Computed values

- Rb3Au2TlBi2 (Pm): r2SCAN+rVV10 shifted to the HSE06 gap long-wavelength refractive index 3.55, clamped-ion dielectric permittivity ε(∞) 12.6, 589 nm refractive index 3.76, Δn(λ → ∞) 0.683, optical anisotropy Δn (589 nm) 1.452, optical absorption edge at 1 μm⁻¹ (direct transitions only) 1.18 eV